DFT results

According to DFT (r2SCAN), a neutral native N interstitial in Ga2Al4N5P (P3m1) (36-atom cell) has a largest shift of a host atom of 0.945 Å.
At the DFT (r2SCAN) level, a neutral Zn vacancy (site 2 of 2) in MnZn2O3 (Cc) (36-atom cell) shows a net spin moment of the cell of 2 μB and a largest spin moment on one atom of 4.139 μB.
According to MACE-MPA-0 (machine-learned potential), Cr substituting for Ru in Ru2B3 (P63/mmc) (1 in 16) has a substitution energy of 0.47 eV.
At the r²SCAN-L level, a Mg substitutional on Ti (site 2 of 3) in Ti4Mo3Al9 (P4/mmm) (1 in 8) shows a density of states within about 0.4 eV of the Fermi level of 0.634 states/eV per atom.
At the DFT (r2SCAN) level, a EuNiSi2(001) slab (Cmcm) (6.0 Å film) (remark: not the ground state) shows a work function of 3.82 eV.
At the HSE12s level, a CsTlF2(001) slab (C2/m) (10.8 Å film) shows an ionization potential of 6.23 eV.
At the hybrid DFT (HSE06) level, the neutral Se vacancy (site 6 of 6) in MgCdSe2 (P3m1) (48-atom cell) shows a calculated widest gap near the Fermi level of 1.297 eV and a calculated gap between filled and empty levels of 1.297 eV.
At the r²SCAN+D3(BJ)-ATM level, a CaP4(010) slab (P21/c) (10.3 Å film) shows a calculated band gap of 0.99 eV.
At the Stillinger-Weber (force field) level, Cd4HgS2Te3 (Cm) shows an elastic Debye temperature of 207.9 K.
According to MACE-MPA-0 (machine-learned potential), CaLa2ZrO6 (P21/c) has a shear modulus (Hill average) of 57.20 GPa, a Young's modulus (Hill average) of 149.2 GPa, a Poisson's ratio (Hill average) of 0.304, a longitudinal speed of sound in a polycrystal of 6.007 km/s, a transverse speed of sound in a polycrystal of 3.187 km/s and an elastic Debye temperature of 431.0 K.
At the hybrid DFT (HSE06) level, a Cd substitutional on Ag in AgAl3As2Te2 (P-4m2) (1 in 4) (remark: doubtful: it includes the strain energy of another functional's geometry) shows a substitution energy of 0.95 eV.
According to DFT (LDA), Sr3CaAu2O4Cl2 (Pm) (remark: doubtful: it includes the strain energy of another functional's geometry) has an energy of mixing from Ca2AuO2Cl and Sr2AuO2Cl in the R-3m structure of 7.962 meV/atom.
According to r²SCAN+rVV10, Ti2Ni3Si4 (Cmce) has a formation energy of -0.73 eV/atom.
According to DFT (r2SCAN), BaAu2AlSn (P4/nmm) has a density of states within about 0.4 eV of the Fermi level of 0.441 states/eV per atom.
According to PET-MAD-S 1.6 (machine-learned potential), the neutral Te vacancy (site 2 of 5) in Mg4CdTe5 (R3m) (30-atom cell, from the pure elements) has a formation energy of 4.39 eV.
According to DFT (LDA), Co substituting for Ni in HfNbNiSi2 (C2/m) (1 in 6) has a density of states within about 0.4 eV of the Fermi level of 0.546 states/eV per atom.